Computed values

Q: What does HSE06 give for substitutional defect Pt_Se in an unsupported 2H-MoSe2 sheet one monolayer thick (remark: such values missed their lab check)?
A: The (0/−) acceptor level above the valence band is 1.84 eV, the (0/−) acceptor level below the conduction band is 0.14 eV and the ε(0/-1) − E_vac is -3.88 eV.

Q: What does rev-vdW-DF2 give for the reaction CCCHCC* → CHCC* + C2* on Al-terminated θ-CuAl2(001) (remark: not checked against measurements; the surface itself rearranges)?
A: The reaction energy for separately adsorbed reactants and products is 0.00 eV.

Q: What does ωB97M-V//ωB97X-D3(BJ) give for the gas-phase dissociative electron attachment e⁻ + ReI4 → ReI3⁻ + I (remark: not checked against measurements)?
A: The thermochemical threshold at 0 K is -1.11 eV.

Q: What does optB88-vdW//rev-vdW-DF2 give for Mo(N(CH3)2)3(NH) adsorbed on Mo/N-terminated β-Mo2N(001) (remark: the same calculation in rev-vdW-DF2 missed its lab check)?
A: The formation energy relative to Mo(s), CH4(g), NH3(g) and H2(g) is 1.79 eV.

Task: estimate the rev-vdW-DF2 result for Ta(CH3NCH2)(N(CH3)2) adsorbed on N-terminated ε-TaN(10-11).
Answer: longest C-N bond length in the adsorbate 1.48 Å

Task: estimate the transition-state theory on rev-vdW-DF2//r2SCAN+rVV10 result for the reaction AsH3(g) → AsH2* + H* (dissociative adsorption) at two bonded surface atoms (bare Si and bare Si) on Si(110) surface with all other surface sites capped by H (1.25 nm² surface cell) (remark: r2SCAN+rVV10 missed its lab check on barriers).
Answer: log₁₀ of the rate of crossing the barrier from the gas, per free site, in s⁻¹, at p = 1 Torr and T = 400 °C 3.9, log₁₀ of the rate of crossing the barrier from the gas, per free site, in s⁻¹, at p = 1 Torr and T = 600 °C 3.6, log₁₀ of the rate of crossing the barrier from the gas, per free site, in s⁻¹, at p = 1 Torr and T = 800 °C 3.5, log₁₀ of the rate of crossing the barrier from the gas, per free site, in s⁻¹, at p = 1 Torr and T = 1000 °C 3.5, log10 k (s⁻¹) for barrier crossing from the adsorbed state, 400 °C 10.2 and log10 k (s⁻¹) for barrier crossing from the adsorbed state, 600 °C 10.9

Task: estimate the transition-state theory on r2SCAN+rVV10 result for the reaction MoCp2H2 → C10H11Mo* + H* (by C-H scission; MoCp2H2 = bis(cyclopentadienyl)dihydridomolybdenum) on clean molybdenum (110) surface (1.12 nm² supercell, gas pressure 10 Pa) (remark: this method missed its lab check on sticking probabilities; assumes that the H is carried off; the adsorbed molecule has a nearly broken bond; with estimated vibrations).
Answer: log10(net TOF / s⁻¹) at 150 °C, without competing reactions 4.2, log10(net TOF / s⁻¹) at 250 °C, without competing reactions 4.2, log10(net TOF / s⁻¹) at 350 °C, without competing reactions 4.1 and log10(net TOF / s⁻¹) at 450 °C, without competing reactions 4.1

Task: estimate the r2SCAN+rVV10 result for cubic zinc-blende GaN with 16.7% of the cations substituted by Ca and 16.7% by Hf (σ = 0, single SQS configuration, Ga32Ca8Hf8N48) (remark: not checked against measurements).
Answer: a-axis lattice constant 4.683 Å

Q: What does r²SCAN give for the antiphase boundary on (110) in ZnTe [F-43m] (after sliding sideways from the ideal structure, with 10×10²⁰ free holes per cm³) (remark: not checked against measurements)?
A: The planar fault energy is 978 mJ/m².

When Al2O3 (sapphire, R-3c) is measured, the defect level above the valence band is 0.7 eV (single crystal, for Mg, 220 to 300 K, acceptor, thermal energy to free trapped hole, compensated crystals after UV excitation, thermal recombination kinetics).
Q: What does HSE06 give for Mg_Al in sapphire (alumina) (remark: a lower state may be missing; the host's gap may be too narrow; not checked against measurements)?
A: The (0/−) acceptor level above the valence band is 0.70 eV and the (0/−) acceptor level below the conduction band is 7.41 eV.

Task: estimate the HSE06 result for the Ge_Ga–V_Ga center in wurtzite gallium nitride [#186] (charge 0, spin 1, about C1 symmetry, nucleus: Ga with 4 N at 1.92 to 1.95 Å, 1.93 Å from the atom with the most spin) (remark: the isotropic part lacks core polarization).
Answer: ⁶⁹Ga isotropic hyperfine coupling -48.1 MHz and ⁶⁹Ga anisotropic hyperfine parameter b (A∥ = a + 2b) 1.52 MHz

Task: estimate the RPBE-D3//r2SCAN+rVV10 result for BCl3 on a-SiO2 with 2.1 OSiMe3 and 2.1 OH per nm² (coverage 0.69 per nm², reacted: split into BCH3Cl2 (with CH3 from the surface, unbound) and Cl (on Si), 1 B-Cl bond opened) (remark: not checked against measurements; one small patch, and a learned potential made the glass; the surface is metastable, as it has a lower form; other products may be lower).
Answer: reactive chemisorption energy, gas-phase reference (negative = exothermic) -0.90 eV

Task: estimate the LAK on r2SCAN geometries result for an O atom (bonded to 3 In and 1 Zn at 2.11 to 2.23 Å) in a-InGaZnO (In:Ga:Zn = 3:1:1) (defect-free quenched configuration #4) (remark: such values missed their lab check; a learned potential made the glass).
Answer: ¹⁷O quadrupole coupling C_Q (eQV_zz/h) 2.30 MHz

Q: What does r²SCAN give for Cl on the Sc sublattice at the Σ5 (310)[001] symmetric tilt GB of Cu3Au-type Al3Sc (Sc substitutional site, 0.9 Å off the boundary plane, 1 solute/1.06 nm²) (remark: not checked against measurements; the solute relaxes over 1 Å off that site)?
A: The segregation energy relative to a substitutional site in bulk Al3Sc (negative = favorable segregation) is -1.49 eV.

Task: estimate the rev-vdW-DF2 result for the dissociation of adsorbed Mo(CO)4 into adsorbed Mo(CO)3 and CO on Si-terminated hexagonal MoSi2(10-11) (remark: this method missed its lab check).
Answer: E_TS − E_IS, with the adsorbed reactant as initial state 0.52 eV

Q: What does r²SCAN give for an O atom (bonded to 2 In and 1 Ga; 2.27 Å from the defect) at an O vacancy (charge +2; the missing O was bonded to 2 In and 1 Ga; nearest metals Ga at 1.8 Å, In at 2.5 Å, In at 2.6 Å, In at 2.9 Å and In at 3.4 Å) in amorphous In-Ga-O with In:Ga = 2:1 (remark: such values missed their lab check; a learned potential made the glass; includes a lasting rearrangement of the glass)?
A: The ¹⁷O quadrupole coupling C_Q (eQV_zz/h) is 4.44 MHz and the electric-field-gradient (EFG) asymmetry η is 0.87.

Task: estimate the rev-vdW-DF2//r2SCAN+rVV10 result for the etch step *Ru + *Cl → RuCl(g) (the Ru is an adatom, and takes Cl from the terrace) on Ru(0001) with 1.0 Cl/nm² on the terrace (1.01 nm² surface cell) (remark: not checked against measurements; the open-shell product is less sure).
Answer: energy of reaction with the products at infinite separation 5.91 eV and desorption energy of the gas-phase product from its most stable adsorbed configuration found 5.88 eV

Task: estimate the optB88-vdW//r2SCAN+rVV10 result for the reaction Hf(OtBu)4 → Hf(OtBu)3* + OtBu* (Hf(OtBu)4 = tetrakis(tert-butoxo)hafnium) at a full inhibitor layer of trimethoxy(propyl)silane (bound by Si(nPr)(OMe)3 → SiC5H13O2* + CH2O* + ½ H2; 2.0 per nm²) on clean tungsten (110) surface (1.48 nm² supercell) (remark: not checked against measurements; from a constrained structure, not a true saddle; the inhibitors move aside, over an unknown barrier).
Answer: energy of the transition state with respect to the separated reactants 3.34 eV, activation barrier from the adsorbed state 4.76 eV and E_TS(inhibited) − E_TS(uninhibited), each at its best site 5.76 eV

Q: What does harmonic transition-state theory on optB88-vdW//rev-vdW-DF2 give for SiF3CH3* → CH3* + SiF3* on Si-terminated tetragonal WSi2(112) (remark: the same calculation in rev-vdW-DF2 missed its lab check on barriers)?
A: The log10 of the rate constant of the forward reaction in s⁻¹ at 200 °C is -4.3, the log10 of the rate constant of the forward reaction in s⁻¹ at 300 °C is -1.5, the log10 of the rate constant of the forward reaction in s⁻¹ at 400 °C is 0.4, the log10 of the reverse reaction rate per site in s⁻¹ at unit coverages and 300 °C is -9.0 and the log10 of the reactive sticking coefficient at 300 °C is -14.0.

Q: What does scalar-relativistic r2SCAN give for the La–Ta pair (neutral atoms, isolated) (putative electronic ground state)?
A: The energy of the HOMO with the atoms 0.9 Å apart is -4.33 eV, the energy of the HOMO with the atoms 1 Å apart is -4.06 eV, the energy of the HOMO with the atoms 1.1 Å apart is -4.04 eV, the energy of the HOMO with the atoms 1.2 Å apart is -3.82 eV, the energy of the HOMO with the atoms 1.3 Å apart is -3.94 eV and the energy of the HOMO with the atoms 1.4 Å apart is -3.49 eV.

Q: What does HSE06 on r2SCAN+rVV10 geometries give for the polar Pca2₁ phase of ZrO2 with 3.12 cat.% Ni and compensating vacancies on 1.56% of O sites (zero pressure, single Zr31NiO63 SQS realization, uniform (no nucleation or domain walls) switching via Pbcm with through-plane O displacement past the cations)?
A: The calculated VBM–CBM gap (at the transition state) is 4.4 eV.

Q: What does CCSD(T)//ωB97X-D3(BJ) give for the reaction BH2(NH2)(g) + e⁻ → BH(NH2)(g) + H⁻(g) (remark: not checked against measurements)?
A: The thermochemical threshold at 0 K is 3.79 eV.

Q: What does LAK + Landauer transport give for the Σ19 (331)[1-10] symmetric tilt grain boundary in fluorite CoSi2 (remark: the same calculation in r2SCAN missed its lab check on pure metals' clean boundaries)?
A: The area-specific resistance is 1.15 fΩ m², the average electron reflection coefficient is 47.8 % and the Landauer conductance per unit area is 0.4171 ×10¹⁵ S/m².

Q: What does r²SCAN give for an O atom (bonded to 3 Ga; 2.67 Å from the defect) at an O vacancy holding one H (charge +1; as H on metal; the missing O was bonded to 3 Ga; nearest metals Ga at 1.7 Å, Ga at 1.9 Å, Ga at 2.5 Å, Ga at 3.1 Å and Ga at 3.5 Å) in amorphous form of Ga2O3 (remark: such values missed their lab check; a learned potential made the glass)?
A: The ¹⁷O quadrupole coupling C_Q (eQV_zz/h) is 4.89 MHz and the electric-field-gradient (EFG) asymmetry η is 0.66.